With DFT (r2SCAN), we obtain for a free-standing 1.14 nm thick (110) film of copper in Fm-3m (9 layers of atoms, upper face decorated with ordered fluorine adatoms (5.5 nm⁻²), J ∥ [001], T = 300 K) (remark: not checked against measurements) a ballistic conductance per unit width of 11.6 G₀/nm, a ballistic conductance per unit cross-sectional area of 0.793 ×10¹⁵ S/m², an area-normalized ballistic conductance relative to bulk of 0.716, a σ/σ_bulk in the constant relaxation time approximation with τ = τ_bulk of 0.539 and a ballistic conductance relative to the clean film along the same crystal direction of 0.823.

Calculations on a free-standing 0.68 nm thick (112) film of niobium arsenide in I4₁md (asymmetric slab of 6 atomic layers, ordered Cl adlayer of 3.2 atoms/nm² on the Nb-terminated top surface, T = 300 K, transport along [11-1]) with PBEsol on rescaled r2SCAN geometries (remark: not checked against measurements; functionals differ widely on its moments) yield a width-normalised ballistic conductance for a chemical potential shift of -0.2 eV of 1.46 G₀/nm, a width-normalised ballistic conductance for a chemical potential shift of -0.1 eV of 2.73 G₀/nm, a width-normalised ballistic conductance for a chemical potential shift of +0.1 eV of 2.30 G₀/nm and a width-normalised ballistic conductance for a chemical potential shift of +0.2 eV of 2.00 G₀/nm.

Calculations on a free-standing 1.14 nm thick (110) film of WSi2 in I4/mmm (5 atomic layers, with 5.6 F atoms/nm² adsorbed in an ordered layer on the top face, 300 K, current along [1-1-1]) with PBEsol + non-self-consistent spin-orbit coupling on rescaled r2SCAN geometries (remark: not checked against measurements; functionals differ widely on its moments) yield a width-normalised ballistic conductance for a chemical potential shift of -0.2 eV of 5.78 G₀/nm, a width-normalised ballistic conductance for a chemical potential shift of -0.1 eV of 6.07 G₀/nm, a width-normalised ballistic conductance for a chemical potential shift of +0.1 eV of 5.54 G₀/nm and a width-normalised ballistic conductance for a chemical potential shift of +0.2 eV of 5.37 G₀/nm.

With RPBE on rescaled r2SCAN geometries, we obtain for a free-standing 2.97 nm thick (110) film of purple plague in Fm-3m (14-layer slab at 300 K, current in the [001] direction) (remark: not checked against measurements) a ballistic conductance per unit width of 23.8 G₀/nm, a ballistic conductance per unit cross-sectional area of 0.613 ×10¹⁵ S/m², an area-normalized ballistic conductance relative to bulk of 0.843 and a σ/σ_bulk in the constant relaxation time approximation with τ = τ_bulk of 0.612.

With DFT (r2SCAN), we obtain for a free-standing 3.06 nm thick (11-20) film of tungsten carbide in P-6m2 (21-layer slab at 300 K, current in the [0001] direction) (remark: not checked against measurements; magnetic here, unlike the bulk, perhaps spuriously; functionals differ widely on its moments) a width-normalised ballistic conductance for a chemical potential shift of -0.2 eV of 12.6 G₀/nm, a width-normalised ballistic conductance for a chemical potential shift of -0.1 eV of 11.9 G₀/nm, a width-normalised ballistic conductance for a chemical potential shift of +0.1 eV of 11.6 G₀/nm and a width-normalised ballistic conductance for a chemical potential shift of +0.2 eV of 11.9 G₀/nm.

With RPBE on rescaled r2SCAN geometries, we obtain for a free-standing 2.97 nm thick (111) film of osmium monosilicide in Pm-3m (thickness 35 atomic layers, two Si-terminated surfaces, T = 300 K, I ∥ [10-1]) (remark: not checked against measurements) a ballistic conductance per unit width of 15.4 G₀/nm, a ballistic conductance per unit cross-sectional area of 0.397 ×10¹⁵ S/m², an area-normalized ballistic conductance relative to bulk of 0.826 and a σ/σ_bulk in the constant relaxation time approximation with τ = τ_bulk of 0.563.

With PBEsol on rescaled r2SCAN geometries, we obtain for a free-standing 3.07 nm thick (100) film of cobalt monosilicide in P2₁3 (thickness: 56 atomic layers, termination on both faces: Co/Si cut 1.32 Å above the next Co/Si layer, temperature: 300 K, current direction: less conductive in-plane <100>) (remark: not checked against measurements; functionals differ widely on its moments) a width-normalised ballistic conductance for a chemical potential shift of -0.2 eV of 9.98 G₀/nm, a width-normalised ballistic conductance for a chemical potential shift of -0.1 eV of 6.37 G₀/nm, a width-normalised ballistic conductance for a chemical potential shift of +0.1 eV of 6.69 G₀/nm and a width-normalised ballistic conductance for a chemical potential shift of +0.2 eV of 8.32 G₀/nm.

Calculations on a free-standing 1.32 nm thick (0001) film of niobium disilicide in P6₂22 (6-layer slab at 300 K, current in the [10-10] direction) with PBEsol on rescaled r2SCAN geometries (remark: not checked against measurements) yield a ballistic conductance per unit width of 7.36 G₀/nm, a ballistic conductance per unit cross-sectional area of 0.435 ×10¹⁵ S/m², an area-normalized ballistic conductance relative to bulk of 1.25 and a σ/σ_bulk in the constant relaxation time approximation with τ = τ_bulk of 0.881.

With PBEsol + non-self-consistent spin-orbit coupling on rescaled r2SCAN geometries, we obtain for a free-standing 2 nm thick (101) film of zirconium trialuminide in I4/mmm (D0_23 structure, 41-layer slab, both surfaces Al-terminated, cut plane 0.49 Å above the next Al layer, T = 300 K, current along [010]) (remark: not checked against measurements) a width-normalised ballistic conductance for a chemical potential shift of -0.2 eV of 9.11 G₀/nm, a width-normalised ballistic conductance for a chemical potential shift of -0.1 eV of 10.0 G₀/nm, a width-normalised ballistic conductance for a chemical potential shift of +0.1 eV of 8.73 G₀/nm and a width-normalised ballistic conductance for a chemical potential shift of +0.2 eV of 8.16 G₀/nm.

With DFT (r2SCAN), we obtain for a free-standing 0.48 nm thick (110) film of hafnium nitride in Fm-3m (3-layer slab at 300 K, current in the [1-10] direction) (remark: not checked against measurements; magnetic here, unlike the bulk, perhaps spuriously) a width-normalised ballistic conductance for a chemical potential shift of -0.2 eV of 5.95 G₀/nm, a width-normalised ballistic conductance for a chemical potential shift of -0.1 eV of 5.94 G₀/nm, a width-normalised ballistic conductance for a chemical potential shift of +0.1 eV of 4.97 G₀/nm and a width-normalised ballistic conductance for a chemical potential shift of +0.2 eV of 4.88 G₀/nm.

Calculations on a free-standing 1.12 nm thick (101) film of copper dialuminide in I4/mcm (18-atomic-layer slab, both surfaces Al-terminated, unrelaxed spacing of 0.34 Å to the subsurface Cu layer, ordered O adlayer (4.3 atoms/nm²) on the top surface, T = 300 K, transport along [1-1-1]) with RPBE on rescaled r2SCAN geometries (remark: not checked against measurements) yield a ballistic conductance per unit width of 6.60 G₀/nm, a ballistic conductance per unit cross-sectional area of 0.446 ×10¹⁵ S/m², an area-normalized ballistic conductance relative to bulk of 0.459 and a σ/σ_bulk in the constant relaxation time approximation with τ = τ_bulk of 0.246.

Calculations on a free-standing 5.06 nm thick (110) film of nickel monoaluminide in Pm-3m (25-layer slab at 300 K, current in the [1-10] direction) with DFT (r2SCAN) (remark: not checked against measurements) yield a ballistic conductance per unit width of 57.7 G₀/nm, a ballistic conductance per unit cross-sectional area of 0.883 ×10¹⁵ S/m², an area-normalized ballistic conductance relative to bulk of 0.859 and a σ/σ_bulk in the constant relaxation time approximation with τ = τ_bulk of 0.772.

With RPBE on rescaled r2SCAN geometries, we obtain for a free-standing 0.45 nm thick (100) film of OsAl in Pm-3m (3 atomic layers, both faces Al-terminated, 300 K, current along [010]) (remark: not checked against measurements; the relaxation wasn't fully converged) a ballistic conductance per unit width of 3.71 G₀/nm, a ballistic conductance per unit cross-sectional area of 0.632 ×10¹⁵ S/m², an area-normalized ballistic conductance relative to bulk of 0.512, a σ/σ_bulk in the constant relaxation time approximation with τ = τ_bulk of 0.317 and a G↑/(G↑ + G↓) in the ballistic limit (↑ = majority spin) of 70 %.

Calculations on a free-standing 1.39 nm thick (0001) film of titanium in P6₃/mmc (6-layer slab at 300 K, current in the [1-100] direction) with RPBE on rescaled r2SCAN geometries (remark: not checked against measurements; functionals differ widely on its moments) yield a ballistic conductance per unit width of 11.3 G₀/nm, a ballistic conductance per unit cross-sectional area of 0.622 ×10¹⁵ S/m², an area-normalized ballistic conductance relative to bulk of 1.03, a σ/σ_bulk in the constant relaxation time approximation with τ = τ_bulk of 0.830 and a G↑/(G↑ + G↓) in the ballistic limit (↑ = majority spin) of 51 %.

Calculations on a free-standing 1.23 nm thick (001) film of palladium monosilicide in Pnma (16-atomic-layer slab, both surfaces Si-terminated, unrelaxed spacing of 0.73 Å to the subsurface Pd layer, T = 300 K, transport along [010]) with RPBE on rescaled r2SCAN geometries (remark: not checked against measurements) yield a ballistic conductance per unit width of 9.08 G₀/nm, a ballistic conductance per unit cross-sectional area of 0.567 ×10¹⁵ S/m², an area-normalized ballistic conductance relative to bulk of 1.17 and a σ/σ_bulk in the constant relaxation time approximation with τ = τ_bulk of 0.778.

Calculations on a free-standing 2.83 nm thick (001) film of Os2Al3 in I4/mmm (20 atomic layers, both faces Al-terminated and cut 1.26 Å above the next Os layer, 300 K, current along [110]) with DFT (r2SCAN) (remark: not checked against measurements) yield a ballistic conductance per unit width of 19.2 G₀/nm, a ballistic conductance per unit cross-sectional area of 0.526 ×10¹⁵ S/m², an area-normalized ballistic conductance relative to bulk of 0.943 and a σ/σ_bulk in the constant relaxation time approximation with τ = τ_bulk of 1.01.